{"compound": "Mn₄Si₇", "space_group": "P4̄c2", "system": "Cᵢ", "method": "DFT (r2SCAN)", "remark": "with the framework broken", "binding energy of one added C atom [eV]": -3.43}
{"compound": "Ru2Be2Ga", "space_group": "I4/mmm", "system": "(001) surface", "method": "DFT (r2SCAN)", "surface energy [J/m²]": 1.47}
{"compound": "ZrTl₂I₆", "space_group": "R3̄", "method": "r2SCAN+rVV10", "bulk modulus [GPa]": 14}
{"compound": "orthorhombic zinc silicon nitride", "method": "r2SCAN, averaged at 300 K, over all directions", "mean hole mass [mₑ]": 1.35}
{"compound": "AlSc₃O₆", "space_group": "Ia3̄", "method": "DFT (r2SCAN)", "volume [Å³ per atom]": 11.1}
{"compound": "W₂Fe₃Ni₃Li₄O₁₆", "space_group": "Cm", "method": "r2SCAN+U", "volume [Å³ per atom]": 10.2}
{"compound": "Ni₆ScGe₄ (101̄0) surface", "space_group": "P6̄m2", "system": "treated as non-magnetic", "method": "DFT (r2SCAN)", "surface energy [J/m²]": 1.70}
{"compound": "Zr₇WP₁₆O₅₆", "space_group": "P1̄", "method": "PBE0", "computed band gap [eV]": 2.75}
{"compound": "Ta₅Te₂", "space_group": "I4/mmm", "system": "treated as non-magnetic", "method": "r2SCAN+rVV10", "formation energy [eV per atom]": -0.22}
{"compound": "Sr₃GeN₃", "space_group": "R3̄", "system": "Vac_N×, nitrogen chemical potential at its upper limit", "method": "DFT (r2SCAN)", "formation energy [eV]": 1.77}
{"compound": "Sc2Mo", "space_group": "P4/nmm", "system": "compare: elements", "method": "DFT-PBEsol", "volume in PBEsol [Å³ per atom]": 20.41, "formation energy in PBEsol [eV per atom]": 0.024, "largest moment on an atom in PBEsol [μB]": 0.00}
{"compound": "Nb₂Sb₄O₁₁", "space_group": "P1̄", "method": "hybrid DFT (HSE06)", "computed least direct gap [eV]": 3.52}
{"compound": "GaSc₂Ge (001) surface", "space_group": "Amm2", "method": "DFT (r2SCAN)", "surface energy [J/m²]": 1.06}
{"compound": "AgLaO₂", "space_group": "R3̄m", "method": "hybrid DFT (HSE06)", "computed least direct gap [eV]": 4.29, "computed band gap with spin-orbit coupling [eV]": 4.17, "density [g/cm³]": 5.96, "energy above competing phases [meV/atom]": -23}
{"compound": "GdNa₃Br₆", "space_group": "P2₁/c", "method": "r2SCAN+rVV10", "remark": "the magnetic order is undecided", "largest atomic moment [μB]": 6.97, "magnetisation [T]": 0.28, "lead of parallel spins over the best other order [meV per magnetic atom]": 0.0}
{"compound": "Ca₄Te₃S", "space_group": "P4/mmm", "method": "hybrid DFT (HSE06)", "computed least direct gap [eV]": 2.29, "computed band gap with spin-orbit coupling [eV]": 1.99}
{"compound": "wurtzite-kesterite ZnAg₂SiS₄", "method": "r2SCAN+rVV10", "formation energy [eV per atom]": -0.61}
{"compound": "IrTiGe (110) surface", "space_group": "Ima2", "method": "DFT (r2SCAN)", "adsorption energy of F by r2SCAN [eV]": -2.366}
{"compound": "Zr₆PrSb₇O₂₄", "space_group": "P1", "method": "DFT (r2SCAN)", "shear modulus [GPa]": 44, "Young's modulus [GPa]": 111}
{"compound": "LaMgAg", "space_group": "P-62m", "method": "DFT (r2SCAN)", "computed band gap [eV]": 0.00}
{"compound": "Sr2(O2)F2", "space_group": "C2/m", "system": "start: r²SCAN", "method": "GW (G0W0@r2SCAN)", "computed band gap [eV]": 6.58}
{"compound": "Ca2AgAu2", "space_group": "Immm", "system": "(112) surface", "method": "DFT (r2SCAN)", "adsorption energy of whole H2 in r2SCAN [eV]": -0.06}
{"compound": "NbTi₃N₄", "space_group": "Pm3̄m", "method": "DFT (r2SCAN)", "shear modulus [GPa]": 190, "Young's modulus [GPa]": 472}
{"compound": "FeZn₂₃Cd₈Te₃₂", "space_group": "P4̄2m", "method": "r2SCAN+rVV10", "shear modulus [GPa]": 21, "Young's modulus [GPa]": 55}
{"compound": "BiSnSe2Br", "space_group": "C2/m", "system": "(310) surface", "method": "r2SCAN+rVV10", "surface energy [J/m²]": 0.29}
{"compound": "ZnDyRbTe₃", "space_group": "Cmcm", "method": "DFT (r2SCAN)", "density [g/cm³]": 5.52, "energy above competing phases [meV/atom]": -4}
{"compound": "CuYSb₂ (102) surface", "space_group": "P4/nmm", "method": "DFT (r2SCAN)", "work function [eV]": 4.14}
{"compound": "MgPr₂Si₂ (100) surface", "space_group": "P4/mbm", "method": "DFT (r2SCAN)", "surface energy [J/m²]": 1.27}
{"compound": "Hf₂CdCaO₆", "space_group": "R3", "method": "hybrid DFT (HSE06)", "computed least direct gap [eV]": 5.40}
{"compound": "Ca3Ag5", "space_group": "P-62m", "system": "compare: mixture", "method": "LDA against the same mixture relaxed again", "energy in LDA above the mixture of its competing phases [meV per atom]": 21}
{"compound": "Ga₂SiTe", "space_group": "I4̄2d", "system": "Ge_Ga", "method": "the study of a defect in HSE06 (with r2SCAN's lattice and size correction)", "defect's donor level by HSE06, below the conduction-band bottom [eV]": 0.28, "defect's acceptor level by HSE06, above the valence-band top [eV]": 1.18, "defect's deepest level by HSE06, from the nearer band edge [eV]": 0.28}
{"compound": "RhSe2Cl7", "space_group": "P21/c", "system": "(011) surface", "method": "r2SCAN+rVV10", "ionization energy [eV]": 6.82}